Calculated properties

formula	space group	case	theory	calculated width of the largest electronic gap close to EF [eV]	calculated highest occupied to lowest unoccupied eigenvalue gap [eV]
triclinic RbAuS₂O₈	#2	neutral Au self-interstitial (Auᵢ), supercell of 36 atoms	LDA	1.780	0.300
rhombohedral Cd₆HgSe₇	#160	-	HSE06	1.044	1.044